{"formula": "Pb4Te3Se", "case": "sheet", "xc": "PET-OMAD-S (machine-learned potential)", "remark": "doubtful: the cell and its end members may not have kept one structure", "energy of mixing from PbSe and PbTe as such sheets [meV/atom]": 12.57}
{"formula": "Pb2TeSe", "case": "sheet", "xc": "GFN1-xTB (tight binding)", "remark": "doubtful: the cell and its end members may not have kept one structure", "energy of mixing from PbSe and PbTe as such sheets [meV/atom]": 37.83}
{"formula": "ordered PbTe₀.₂₅Se₀.₇₅", "case": "ultrathin sheet", "xc": "PET-OMAD-S (machine-learned potential)", "remark": "doubtful: the cell and its end members may not have kept one structure", "energy of mixing from PbSe and PbTe as such sheets [meV/atom]": 14.77}